DFT results

Mn₂Zr₃Mg in P4/mmm, no. 123 by r2SCAN → 4d-projected electron count per Zr site in the occupied bands 3.4, zirconium 4d band centre (filled states only, Fermi level at zero) -1.62 eV, 3d-projected electron count per Mn site in the occupied bands 5.5, manganese 3d band centre (filled states only, Fermi level at zero) -2.93 eV
La2Ag2Zn3 in C2/m by r2SCAN → hyperbolic bandwidth 0.00 eV, mean ε2 over 800–2500 nm (interband only, no Drude term) 54
Lu₂CsF₈ in Cmmm, no. 65 by r2SCAN shifted to the HSE06 gap → direct optical absorption onset E_onset at 1 μm⁻¹ 3.81 eV, calculated offset of the absorption onset above the band gap 0.31 eV, direct optical absorption onset E_onset at 10 μm⁻¹ 4.90 eV, linear absorption coefficient (direct transitions, 589 nm) 0.00 per μm, ideal solar conversion efficiency of a 0.5 micron thick PV cell without phonon-assisted absorption 0.4 %
Sc4TiAs5 in I4/m by r2SCAN → avg. Bader vol. (Sc) 10.9 Å^3, avg. Bader vol. (Ti) 10.9 Å^3, avg. Bader vol. (As) 28.6 Å^3
Y5SiTe5 in C2/m by r2SCAN+rVV10 → Y 4d partial density of states at the Fermi level per eV per Y atom 0.41, Si 3p partial density of states at the Fermi level per eV per Si atom 0.072, Te 5s partial density of states at the Fermi level per eV per Te atom 0.001, Te 5p partial density of states at the Fermi level per eV per Te atom 0.041
SnBe₂BaCl₈ in R-3, no. 148 by r2SCAN+rVV10 → calculated direct gap Eg^dir 4.21 eV, calculated SOC-corrected band gap 3.90 eV
ZnFe₂(SO₄)₄·14H₂O in P-1, no. 2 by r2SCAN+U+rVV10 → main component Vzz of the EFG tensor at Zn -1.11 ×10²¹ V/m², EFG asymmetry parameter η at the Zn site 0.42, magnitude of CQ(Zn) 3.27 MHz, max. NQR freq. (Zn) 0.950 MHz, main component Vzz of the EFG tensor at Fe 1.16 ×10²¹ V/m², EFG asymmetry parameter η at the Fe site 0.61
Sr₆AsP₂N in P2₁/c, no. 14 by r2SCAN+rVV10 → elastic stiffness C44 24.3 GPa, elastic stiffness C55 15.2 GPa, elastic stiffness C66 23.4 GPa, elastic stiffness C15 1.3 GPa, elastic stiffness C25 8.5 GPa, elastic stiffness C35 -8.2 GPa
Au₄Ag₅Pd in P4/mmm, no. 123 by r2SCAN → imaginary part of the dielectric constant due to interband transitions at 0.5 eV 50, imaginary part of the dielectric constant due to interband transitions at 0.75 eV 34, imaginary part of the dielectric constant due to interband transitions at 1 eV 13, imaginary part of the dielectric constant due to interband transitions at 1.25 eV 9.5, imaginary part of the dielectric constant due to interband transitions at 1.5 eV 8.0, imaginary part of the dielectric constant due to interband transitions at 2 eV 5.4
Y4Zr3O12 in P-1 by r2SCAN shifted to the HSE06 gap → refractive index at 589 nm at 42° to the c axis 1.99, real part of the refractive index at 589 nm with the electric field 45° off the a axis 2.02, n (λ = 589 nm, E at 43° to b) 2.04
V₂CuSrO₇ in Pnma, no. 62 by r2SCAN+U → energy above the convex hull 8 meV/atom, density 4.14 g/cc
Al₅Y₆Li in Cmmm, no. 65 by r2SCAN → atomic volume 23.7 A^3/atom
Sr₂LiGe₃ in Fmmm, no. 69 by r2SCAN → elastic stiffness C11 106 GPa, elastic stiffness C12 15.2 GPa, elastic stiffness C13 25.9 GPa, elastic stiffness C22 75.9 GPa, elastic stiffness C23 14.4 GPa, elastic stiffness C33 111 GPa
AlZnCuV in P4mm, no. 99 by r2SCAN → L* value 81, CIE a* 0.00, b* (CIELAB color) 2, C* value in CIELAB color space 2
ordered Rb₀.₅Li₀.₅NO₃ in C2/c, no. 15 by r2SCAN → energy above the convex hull 28 meV/atom, cohesive energy Ec 3.91 eV/atom, density 2.52 g/cc
MgSnO3 in R3c by HSE06 → calculated direct gap Eg^dir 4.27 eV, calculated SOC-corrected band gap 4.14 eV, calculated smallest direct gap including spin–orbit coupling (SOC) 4.26 eV [lab value: MgSnO3 (phase not stated): optical gap = 3.38 eV (film, direct allowed, spray-deposited from 1:1 Mg:Sn solution, annealed at 500 C, Tauc plot)]
C₁₄H₉BrN₂ in P2₁, no. 4 by r2SCAN+rVV10 shifted to the HSE06 gap → direct optical absorption onset E_onset at 1 μm⁻¹ 3.30 eV, calculated offset of the absorption onset above the band gap 0.05 eV, direct optical absorption onset E_onset at 10 μm⁻¹ 3.31 eV, linear absorption coefficient (direct transitions, 589 nm) 0.00 per μm, ideal solar conversion efficiency of a 0.5 micron thick PV cell without phonon-assisted absorption 2.2 %
SbP₄O₁₂ in C2/c, no. 15 by r2SCAN → electron effective mass m* 16.00 m_0
Cu₃Te₂ in P-42₁m, no. 113 by r2SCAN → mean Bader charge on copper atoms 0.21 e, mean Bader charge on tellurium atoms -0.32 e
Rh₂PtTe₆ in P-31m, no. 162 by r2SCAN+rVV10 → avg. Bader vol. (Pt) 20.9 Å^3, avg. Bader vol. (Rh) 17.8 Å^3, avg. Bader vol. (Te) 27.1 Å^3
RuCoYP₂ in I-4m2, no. 119 by r2SCAN → reflectivity (450 nm) 45 %, reflectivity (550 nm) 49 %, reflectivity (633 nm) 48 %, reflectivity (650 nm) 48 %
Bi₂PdK₂ in Cmcm, no. 63 by r2SCAN+rVV10 → bulk modulus divided by modulus of rigidity 1.87, longitudinal wave speed cL 2.38 km/s, transverse elastic wave velocity vt 1.33 km/s, mean sound velocity vm 1.48 km/s, Debye temperature 137 K, minimum lattice thermal conductivity κ_min 0.27 W m-1 K-1
AlPt₁₂Ni₃ in P4/mmm, no. 123 by r2SCAN → atomic volume 14.4 A^3/atom
Ga₈Pd₃La₃ in Immm, no. 71 by r2SCAN → product of resistivity and electron mean free path along the least favourable axis 31.6 ×10⁻¹⁶ Ω m²